Calculations on a Zn atom (bonded to 4 O; 2.59 Å from the defect) at interstitial H (charge -1; as H on metal; nearest metals Zn at 1.7 Å, Ga at 1.7 Å, Zn at 2.6 Å, Ga at 3.2 Å and In at 3.3 Å) in amorphous InGaZnO_x (In/Ga/Zn molar ratio 1/1/2) with LAK on r²SCAN geometries (remark: such values missed their lab check; a learned potential made the glass; usually not the lowest form at this charge; includes a lasting rearrangement of the glass) yield a ⁶⁷Zn NQCC (C_Q) of 23.6 MHz.
With r²SCAN, we obtain for a Zn atom (bonded to 5 O at 1.97 to 2.33 Å) in amorphous Ga-Zn oxide (Ga:Zn = 1:5) (defect-free, quenched sample 6) (remark: such values missed their lab check; a learned potential made the glass) a ⁶⁷Zn NQCC (C_Q) of 24.8 MHz and a quadrupolar asymmetry of 0.80.
Calculations on a Zn atom (bonded to 4 O; 3.89 Å from the defect) at interstitial H (charge +1; as a hydroxyl; nearest metals Zn at 2.4 Å, Zn at 2.5 Å, Ga at 2.6 Å, Zn at 2.7 Å and Ga at 3.4 Å) in amorphous gallium-zinc oxide (1:2 Ga:Zn) with r²SCAN (remark: such values missed their lab check; a learned potential made the glass; includes a lasting rearrangement of the glass) yield a ⁶⁷Zn NQCC (C_Q) of -18.2 MHz and a quadrupolar asymmetry of 0.37.
With HSE06 on r²SCAN geometries, we obtain for a Zn atom (neighbours O at 1.90, 1.92, 2.00 and 2.13 Å; nearest metal Zn at 2.78 Å; 2.34 Å from the defect) at an O vacancy (charge +2; the missing O was bonded to 1 Ga and 2 Zn; nearest metals Zn at 2.3 Å, Zn at 2.4 Å, Ga at 2.5 Å, Zn at 2.9 Å and Ga at 3.0 Å) in amorphous InGaZnO_x (In/Ga/Zn molar ratio 1/3/6) (remark: such values missed their lab check; a learned potential made the glass; the sign means little, as η is near 1) a ⁶⁷Zn NQCC (C_Q) of -29.5 MHz and a quadrupolar asymmetry of 0.95.
Calculations on a Zn atom (bonded to 4 O; 3.71 Å from the defect) at an O vacancy with one H 3.6 Å away (charge -1; as H on metal; the missing O was bonded to 2 In and 2 Zn; the metals nearest to the vacant site are In at 1.8 Å, In at 2.1 Å, Zn at 2.3 Å, Zn at 2.4 Å and In at 3.5 Å) in amorphous InGaZnO_x (In/Ga/Zn molar ratio 1/1/4) with HSE06 on r²SCAN geometries (remark: such values missed their lab check; a learned potential made the glass; it may ionize in a larger cell; metals trap two of the electrons, and in HSE06 such forms are almost never as stable as charge +1) yield a ⁶⁷Zn NQCC (C_Q) of 27.9 MHz.
With r²SCAN, we obtain for a Zn atom (bonded to 4 O at 1.92 to 2.11 Å) in amorphous InGaZnO_x (In/Ga/Zn molar ratio 5/1/6) (pristine structure from quench run 5) (remark: such values missed their lab check; a learned potential made the glass) a ⁶⁷Zn NQCC (C_Q) of 30.6 MHz and a quadrupolar asymmetry of 0.28.
With HSE06 on r²SCAN geometries, we obtain for a Zn atom (bonded to 5 O; to 4 O without the defect; 3.85 Å from the defect) at an O vacancy (charge +2; the missing O was bonded to 1 In, 1 Ga and 2 Zn; nearest metals Zn at 1.5 Å, Ga at 2.3 Å, In at 2.4 Å, Ga at 3.2 Å and Zn at 3.3 Å) in InGaZnO$_4$ in a low-density amorphous state at 5.53 g/cm³ (remark: such values missed their lab check; a learned potential made the glass; the sign means little, as η is near 1) a ⁶⁷Zn NQCC (C_Q) of -14.4 MHz.
With HSE06 on r²SCAN geometries, we obtain for a Zn atom (neighbours O at 1.90, 1.92, 1.95 and 2.33 Å; nearest metal Zn at 2.81 Å; 2.64 Å from the defect) at an O vacancy (charge +2; the missing O was bonded to 2 In and 2 Zn; nearest metals In at 2.4 Å, In at 2.5 Å, Zn at 2.6 Å, Zn at 2.6 Å and Zn at 3.4 Å) in amorphous indium-zinc oxide (1:5 In:Zn) (remark: such values missed their lab check; a learned potential made the glass) a ⁶⁷Zn NQCC (C_Q) of 38.9 MHz and a quadrupolar asymmetry of 0.57.
Calculations on a Zn atom (bonded to 4 O; to 3 O without the defect; 2.19 Å from the defect) at interstitial H (charge -1; as a hydroxyl; nearest metals Zn at 2.2 Å, Zn at 2.3 Å, Ga at 2.4 Å, Ga at 2.5 Å and Zn at 2.6 Å) in amorphous Ga-Zn oxide (Ga:Zn = 1:1) with HSE06 on r²SCAN geometries (remark: such values missed their lab check; a learned potential made the glass; metals trap two of the electrons; includes a lasting rearrangement of the glass; the sign means little, as η is near 1) yield a ⁶⁷Zn NQCC (C_Q) of 11.9 MHz.
Calculations on a Zn atom (bonded to 5 O at 1.99 to 2.15 Å) in amorphous indium-zinc oxide (5:1 In:Zn) (pristine structure from quench run 3) with HSE06 on r²SCAN geometries (remark: such values missed their lab check; a learned potential made the glass) yield a ⁶⁷Zn NQCC (C_Q) of -11.5 MHz.
With LAK on r²SCAN geometries, we obtain for a Zn atom (bonded to 4 O; 2.87 Å from the defect) at an O vacancy (charge +2; the missing O was bonded to 2 In and 1 Ga; nearest metals Ga at 2.3 Å, In at 2.5 Å, In at 2.6 Å, Zn at 2.9 Å and In at 3.1 Å) in amorphous InGaZnO_x (In/Ga/Zn molar ratio 3/2/1) (remark: such values missed their lab check; a learned potential made the glass; the sign means little, as η is near 1) a ⁶⁷Zn NQCC (C_Q) of -9.4 MHz.
With HSE06 on r²SCAN geometries, we obtain for a Zn atom (bonded to 4 O; 2.37 Å from the defect) at interstitial H (charge -1; as H on metal; nearest metals Zn at 1.6 Å, In at 1.8 Å, Zn at 2.4 Å, Zn at 2.9 Å and Zn at 3.1 Å) in amorphous In-Zn oxide (In:Zn = 1:2) (remark: such values missed their lab check; a learned potential made the glass; usually not the lowest form at this charge) a ⁶⁷Zn NQCC (C_Q) of 16.8 MHz.